Calculated properties

3R-ZrCl2 (R3m, #160), at 600 K
functional: r2SCAN+rVV10
lattice thermal conductivity within one 100 nm grain (a): 12 W/(m K)
lattice thermal conductivity within one 100 nm grain (b): 12 W/(m K)
lattice thermal conductivity within one 100 nm grain (c): 0.57 W/(m K)

AgInSiSe4 (I-4, #82), at 600 K
functional: r2SCAN+rVV10
lattice thermal conductivity within one 100 nm grain (a): 0.74 W/(m K)
lattice thermal conductivity within one 100 nm grain (b): 0.74 W/(m K)
lattice thermal conductivity within one 100 nm grain (c): 0.64 W/(m K)

Li2In2SiS6 (Cc, #9), at 600 K
functional: DFT-r2SCAN
lattice thermal conductivity within one 100 nm grain (a): 0.94 W/(m K)
lattice thermal conductivity within one 100 nm grain (b): 0.70 W/(m K)
lattice thermal conductivity within one 100 nm grain (c): 0.99 W/(m K)

ScNbCo2Bi2 (Pmn2_1, #31), at 300 K
functional: DFT-r2SCAN
lattice thermal conductivity within one 100 nm grain (a): 6.3 W/(m K)
lattice thermal conductivity within one 100 nm grain (b): 5.5 W/(m K)
lattice thermal conductivity within one 100 nm grain (c): 7.2 W/(m K)

MgWO4 (P2/c, #13), at 600 K
functional: DFT-r2SCAN
lattice thermal conductivity within one 100 nm grain (a): 3.2 W/(m K)
lattice thermal conductivity within one 100 nm grain (b): 2.5 W/(m K)
lattice thermal conductivity within one 100 nm grain (c): 2.8 W/(m K)

Sr5Mn5O13 (P4/m, #83), at 600 K
functional: r2SCAN+U
lattice thermal conductivity within one 100 nm grain (a): 1.8 W/(m K)
lattice thermal conductivity within one 100 nm grain (b): 1.8 W/(m K)
lattice thermal conductivity within one 100 nm grain (c): 2.7 W/(m K)

Zr2Se3S3 (Pm, #6), at 300 K
functional: r2SCAN+rVV10
lattice thermal conductivity within one 100 nm grain (a): 4.2 W/(m K)
lattice thermal conductivity within one 100 nm grain (b): 9.1 W/(m K)
lattice thermal conductivity within one 100 nm grain (c): 0.56 W/(m K)

Li2ZrN2 (P-3m1, #164), at 600 K
functional: DFT-r2SCAN
lattice thermal conductivity within one 100 nm grain (a): 5.7 W/(m K)
lattice thermal conductivity within one 100 nm grain (b): 5.7 W/(m K)
lattice thermal conductivity within one 100 nm grain (c): 3.1 W/(m K)

MgRuO4 (P2/c), at 300 K
functional: DFT-r2SCAN
lattice thermal conductivity within one 100 nm grain (a): 4.6 W/(m K)
lattice thermal conductivity within one 100 nm grain (b): 3.9 W/(m K)
lattice thermal conductivity within one 100 nm grain (c): 9.9 W/(m K)

SrSc2F8 (C2/m, #12), at 300 K
functional: DFT-r2SCAN
lattice thermal conductivity within one 100 nm grain (a): 3.1 W/(m K)
lattice thermal conductivity within one 100 nm grain (b): 2.4 W/(m K)
lattice thermal conductivity within one 100 nm grain (c): 3.1 W/(m K)

Sr2Ga2SiO7 (P21), at 300 K
functional: DFT-r2SCAN
lattice thermal conductivity within one 100 nm grain (a): 1.7 W/(m K)
lattice thermal conductivity within one 100 nm grain (b): 1.9 W/(m K)
lattice thermal conductivity within one 100 nm grain (c): 1.8 W/(m K)

InSbS (C2/m), at 600 K
functional: r2SCAN+rVV10
lattice thermal conductivity within one 100 nm grain (a): 0.61 W/(m K)
lattice thermal conductivity within one 100 nm grain (b): 3.3 W/(m K)
lattice thermal conductivity within one 100 nm grain (c): 0.96 W/(m K)